formula & symmetry & system & theory & remark & result \\
\hline
HfPN$_3$ & C2/c & - & r²SCAN & - & average electron effective mass 0.91 m_e \\
Mg$_4$ScS$_5$ (magnesium scandium sulfide) & I4/mmm & - & r²SCAN & - & Drude plasma frequency 2.58 eV; Fermi velocity v$_F$ (rms) 5.24 ×10⁵ m/s; λ × ρ$_0$ 41.4 ×10⁻¹⁶ Ω m²; smallest principal plasma frequency 0.43 eV; highest plasma frequency ω$_p$ in any direction 3.14 eV; ρ$_{0λ}$ along the best axis 27.9 ×10⁻¹⁶ Ω m² \\
CaRhSi (calcium rhodium silicide) & P2$_1$/c & - & r²SCAN & - & nearest-neighbour bond length d(Rh–Si) 2.32 angstrom; nearest-neighbour bond length d(Ca–Rh) 2.94 angstrom \\
Ag$_3$(SeO$_4$)F & P$\bar{4}$3m & - & r2SCAN shifted to the HSE06 gap & - & coefficient of direct absorption for 589 nm light 0.00 per μm; ideal solar cell efficiency for a 0.5 μm thick absorber with direct absorption only 3.1 % \\
TiNbVIr & F-43m & 193Ir Mössbauer spectrum & r²SCAN & - & iridium isomer shift referenced to metallic iridium 1.71 mm/s; Ir quadrupole splitting 0.00 mm/s \\
double perovskite Sr$_2$MnReO$_6$ & - & - & r2SCAN+U & - & shear modulus 56.3 GPa; E-modulus 148 GPa; Poisson coefficient 0.32; density 6.65 g/cm3; modulus of hydrostatic compression 136 GPa; elastic anisotropy index Aᵁ 0.16 \\
Cs$_2$GeTe$_3$O$_{12}$ & R$\bar{3}$m & - & HSE & - & theoretical electronic band gap 2.36 eV \\
InAm2SbO7 & Imma & - & r²SCAN & - & net magnetization 0.94 T \\
KNbWO$_6$ (potassium niobium tungsten oxide) & Ima2 & - & r²SCAN & - & theoretical volume deformation potential of the minimum direct band gap 0.67 eV; modulus of hydrostatic compression 82.8 GPa \\
Ca$_2$FeCoB$_2$ (calcium iron cobalt boride) & P$\bar{4}$m2 & - & r2SCAN+rVV10 & - & orbital-resolved DOS at E$_F$ for Ca 3d (eV⁻¹ per Ca atom) 0.36; orbital-resolved DOS at E$_F$ for Fe 3d (eV⁻¹ per Fe atom) 1.38; orbital-resolved DOS at E$_F$ for Co 3d (eV⁻¹ per Co atom) 0.60; orbital-resolved DOS at E$_F$ for B 2p (eV⁻¹ per B atom) 0.16 \\
Pd$_3$S$_2$ (palladium sulfide) & R32 & - & HSE & - & theoretical electronic band gap 0.00 eV \\
Ca2MgPt2Al3 & Cm & - & r²SCAN & metallic, and in good metals electrons carry most of the heat & K/μ 1.69; longitudinal speed of sound 4.38 km/s; shear sound velocity 2.52 km/s; Debye sound velocity v$_D$ 2.80 km/s; Debye temperature 304 K; glass limit of κ$_{lat}$ 0.70 W m⁻¹ K⁻¹ \\
Na$_2$LaHoTe$_4$ (sodium lanthanum holmium telluride) & P2/m & - & r2SCAN+rVV10 shifted to the HSE06 gap & 4f levels left out & theoretical absorption onset energy minus bandgap 0.80 eV; direct-transition absorption onset at α = 10 × 10⁴ cm⁻¹ 2.83 eV; coefficient of direct absorption for 589 nm light 0.029 per μm; ideal solar cell efficiency for a 0.5 μm thick absorber with direct absorption only 7.1 % \\
AlBO3 & Pnma & - & r²SCAN & - & b-axis hole effective mass 2.9 m_e; effective mass of holes in the a direction 10 m_e; hole mass parallel to the c-axis 13 m_e \\
CsRbSiSeS$_2$ & C2/m & - & HSE & - & theoretical lowest direct bandgap 3.70 eV; theoretical energy gap including spin-orbit interaction 3.59 eV \\
Ag$_4$CuCl$_8$ (silver copper chloride) & C2/m & - & r2SCAN+U+rVV10 & - & nearest-neighbour bond length d(Cu–Cl) 2.29 angstrom; nearest-neighbour bond length d(Ag–Cl) 2.48 angstrom \\